When Ag3Sb2Sc [R-3m, no. 166] is calculated with r2SCAN+rVV10, the net magnetic moment μ is 0.0 μ_B/atom. When MgCdGe2P4 [Pc] is calculated with HSE06 hybrid DFT, the net magnetic moment μ is 0.0 μ_B/atom. When Al3BiTe6 [P21/c, no. 14] is calculated with r2SCAN+rVV10, the net magnetic moment μ is 0.0 μ_B/atom. When Si3PH6 [I213] is calculated with r2SCAN meta-GGA, the net magnetic moment μ is 0.0 μ_B/atom. We ran r2SCAN meta-GGA on GaLa3O6 [Cmc21, no. 36] and found that its net magnetic moment μ is 0.0 μ_B/atom. We ran r2SCAN+rVV10 on Nb2Ni3P4 [C2/m] and found that its net magnetic moment μ is 0.0 μ_B/atom. We ran r2SCAN meta-GGA on Cr3Pt4W [C2/m, no. 12] and found that its net magnetic moment μ is 0.2 μ_B/atom. We ran r2SCAN+rVV10 on CuMoS6Te2 [P1, no. 1] and found that its net magnetic moment μ is 0.0 μ_B/atom. When As2SeZn4 [P2/m, no. 10] is calculated with r2SCAN+rVV10, the net magnetic moment μ is 0.0 μ_B/atom. We ran r2SCAN meta-GGA on CoMgMn3Ni3 [Pmmm, no. 47] and found that its net magnetic moment μ is 1.8 μ_B/atom. We ran r2SCAN+rVV10 on BiF5Sn [P21/c, no. 14] and found that its net magnetic moment μ is 0.0 μ_B/atom. We ran r2SCAN+rVV10 on Ag3As5Ru2 [Cm, no. 8] and found that its net magnetic moment μ is 0.0 μ_B/atom.